{"formula": "Ta4W3Rh", "sg": "Pmmm", "xc": "r2SCAN", "⟨q_Bader⟩(Ta) [e]": 0.86, "⟨q_Bader⟩(W) [e]": -0.71, "⟨q_Bader⟩(Rh) [e]": -1.31}
{"formula": "Ba2Bi", "sg": "I4/mmm", "xc": "r²SCAN+rVV10", "⟨q_Bader⟩(Ba) [e]": 0.94, "⟨q_Bader⟩(Bi) [e]": -1.89}
{"formula": "infinite-layer SrFeO2", "sg": "P4/mmm", "xc": "r²SCAN+U", "⟨q_Bader⟩(Sr) [e]": 1.57, "⟨q_Bader⟩(Fe) [e]": 1.25, "⟨q_Bader⟩(O) [e]": -1.41}
{"formula": "NbNiB2", "sg": "Pnma", "xc": "r2SCAN", "⟨q_Bader⟩(Nb) [e]": 1.53, "⟨q_Bader⟩(Ni) [e]": -0.26, "⟨q_Bader⟩(B) [e]": -0.63}
{"formula": "TaNb5W6", "sg": "Immm", "xc": "r2SCAN", "⟨q_Bader⟩(Ta) [e]": 0.63, "⟨q_Bader⟩(Nb) [e]": 0.69, "⟨q_Bader⟩(W) [e]": -0.68}
{"formula": "Zr8Pd3Cu", "sg": "P4/mmm", "xc": "r2SCAN", "⟨q_Bader⟩(Pd) [e]": -1.53, "⟨q_Bader⟩(Cu) [e]": -1.22}
{"formula": "BaIn2Sb", "sg": "P4mm", "xc": "r²SCAN+rVV10", "⟨q_Bader⟩(Ba) [e]": 1.24, "⟨q_Bader⟩(In) [e]": -0.05, "⟨q_Bader⟩(Sb) [e]": -1.14}
{"formula": "Y2Cu3AlGe4", "sg": "P-4m2", "xc": "r2SCAN", "⟨q_Bader⟩(Y) [e]": 1.72, "⟨q_Bader⟩(Cu) [e]": -0.34, "⟨q_Bader⟩(Al) [e]": 1.72, "⟨q_Bader⟩(Ge) [e]": -1.03}
{"formula": "Sc5MnRh6", "sg": "Immm", "xc": "r2SCAN", "⟨q_Bader⟩(Sc) [e]": 1.57, "⟨q_Bader⟩(Mn) [e]": 0.67, "⟨q_Bader⟩(Rh) [e]": -1.42}
{"formula": "CH3EuO7S", "sg": "P43", "xc": "r²SCAN+rVV10", "⟨q_Bader⟩(Eu) [e]": 2.26, "⟨q_Bader⟩(H) [e]": 0.46, "⟨q_Bader⟩(C) [e]": 1.68, "⟨q_Bader⟩(S) [e]": 4.13, "⟨q_Bader⟩(O) [e]": -1.35}
{"formula": "Ba2Ag15Sn2", "sg": "R-3m", "xc": "r2SCAN", "⟨q_Bader⟩(Ba) [e]": 1.30, "⟨q_Bader⟩(Ag) [e]": -0.18, "⟨q_Bader⟩(Sn) [e]": 0.07}
{"formula": "V2FePt6", "sg": "P-62m", "xc": "r2SCAN", "⟨q_Bader⟩(V) [e]": 1.28, "⟨q_Bader⟩(Fe) [e]": 0.88, "⟨q_Bader⟩(Pt) [e]": -0.57}
{"formula": "Pd3Au3Te8", "sg": "R-3m", "xc": "r²SCAN+rVV10", "⟨q_Bader⟩(Pd) [e]": -0.12, "⟨q_Bader⟩(Au) [e]": -0.30, "⟨q_Bader⟩(Te) [e]": 0.16}
{"formula": "LiVIrGa", "sg": "F-43m", "xc": "r2SCAN", "⟨q_Bader⟩(Li) [e]": 0.83, "⟨q_Bader⟩(V) [e]": 1.10, "⟨q_Bader⟩(Ir) [e]": -2.04, "⟨q_Bader⟩(Ga) [e]": 0.11}
{"formula": "Rb2AuF6", "sg": "C2/m", "xc": "r2SCAN", "⟨q_Bader⟩(Rb) [e]": 0.92, "⟨q_Bader⟩(Au) [e]": 1.86, "⟨q_Bader⟩(F) [e]": -0.62}
{"formula": "K4N2Br3", "sg": "C2/c", "xc": "r²SCAN+rVV10", "⟨q_Bader⟩(K) [e]": 0.84, "⟨q_Bader⟩(N) [e]": -0.42, "⟨q_Bader⟩(Br) [e]": -0.84}
{"formula": "MnGaAlSe4", "sg": "I-4", "xc": "r²SCAN+rVV10", "⟨q_Bader⟩(Mn) [e]": 1.13, "⟨q_Bader⟩(Ga) [e]": 1.09, "⟨q_Bader⟩(Al) [e]": 2.22, "⟨q_Bader⟩(Se) [e]": -1.11}
{"formula": "Ho6WO12", "sg": "R-3", "xc": "r2SCAN", "⟨q_Bader⟩(Ho) [e]": 2.20, "⟨q_Bader⟩(W) [e]": 3.17, "⟨q_Bader⟩(O) [e]": -1.36}
{"formula": "Cs3La2YSe6", "sg": "C2/m", "xc": "r²SCAN+rVV10", "⟨q_Bader⟩(Cs) [e]": 0.77, "⟨q_Bader⟩(La) [e]": 1.86, "⟨q_Bader⟩(Y) [e]": 1.98, "⟨q_Bader⟩(Se) [e]": -1.34}
{"formula": "YFe4As12", "sg": "Im-3", "xc": "r2SCAN", "⟨q_Bader⟩(Y) [e]": 1.80, "⟨q_Bader⟩(Fe) [e]": 0.24, "⟨q_Bader⟩(As) [e]": -0.23}
{"formula": "Mg17RhAl11", "sg": "Cm", "xc": "r2SCAN", "⟨q_Bader⟩(Mg) [e]": 1.40, "⟨q_Bader⟩(Rh) [e]": -4.54, "⟨q_Bader⟩(Al) [e]": -1.75}
{"formula": "RhPt5", "sg": "C2/m", "xc": "r2SCAN", "⟨q_Bader⟩(Rh) [e]": 0.28, "⟨q_Bader⟩(Pt) [e]": -0.06}
{"formula": "C12H12N4O8P2Zn2", "sg": "P21/c", "xc": "r²SCAN+rVV10", "⟨q_Bader⟩(Zn) [e]": 1.36, "⟨q_Bader⟩(C) [e]": 0.37, "⟨q_Bader⟩(P) [e]": 3.87, "⟨q_Bader⟩(O) [e]": -1.50, "⟨q_Bader⟩(N) [e]": -1.35, "⟨q_Bader⟩(H) [e]": 0.22}
{"formula": "Mn23FeO32", "sg": "P-1", "xc": "r²SCAN+U", "⟨q_Bader⟩(Mn) [e]": 1.71, "⟨q_Bader⟩(Fe) [e]": 1.88, "⟨q_Bader⟩(O) [e]": -1.29}
{"formula": "sodalite-type Li4Be3(AsO4)3Cl", "xc": "r2SCAN", "⟨q_Bader⟩(Li) [e]": 0.91, "⟨q_Bader⟩(Be) [e]": 1.77, "⟨q_Bader⟩(As) [e]": 2.87, "⟨q_Bader⟩(O) [e]": -1.39, "⟨q_Bader⟩(Cl) [e]": -0.89}
{"formula": "Ag3MgCl8", "sg": "C2/m", "xc": "r²SCAN+rVV10", "⟨q_Bader⟩(Ag) [e]": 0.83, "⟨q_Bader⟩(Mg) [e]": 1.74, "⟨q_Bader⟩(Cl) [e]": -0.53}
{"formula": "Ba4Zn3F14", "sg": "P-62m", "xc": "r2SCAN", "⟨q_Bader⟩(Ba) [e]": 1.73, "⟨q_Bader⟩(Zn) [e]": 1.50, "⟨q_Bader⟩(F) [e]": -0.81}
{"formula": "PdAu2Bi4", "sg": "C2/m", "xc": "r²SCAN+rVV10", "⟨q_Bader⟩(Pd) [e]": -0.41, "⟨q_Bader⟩(Au) [e]": -0.63, "⟨q_Bader⟩(Bi) [e]": 0.42}
{"formula": "Zr4AgIn3", "sg": "I4/mmm", "xc": "r2SCAN", "⟨q_Bader⟩(Zr) [e]": 0.94, "⟨q_Bader⟩(Ag) [e]": -1.12, "⟨q_Bader⟩(In) [e]": -0.88}
{"formula": "Ni3Rh2Cu", "sg": "Fddd", "xc": "r2SCAN", "⟨q_Bader⟩(Ni) [e]": 0.13, "⟨q_Bader⟩(Rh) [e]": -0.26, "⟨q_Bader⟩(Cu) [e]": 0.13}
{"formula": "Cs2NaGdCl6 double perovskite", "xc": "r²SCAN+rVV10", "⟨q_Bader⟩(Cs) [e]": 0.89, "⟨q_Bader⟩(Na) [e]": 0.88, "⟨q_Bader⟩(Gd) [e]": 2.09, "⟨q_Bader⟩(Cl) [e]": -0.79}
{"formula": "CaNbO3", "sg": "P-1", "xc": "r2SCAN", "⟨q_Bader⟩(Ca) [e]": 1.58, "⟨q_Bader⟩(Nb) [e]": 2.39, "⟨q_Bader⟩(O) [e]": -1.32}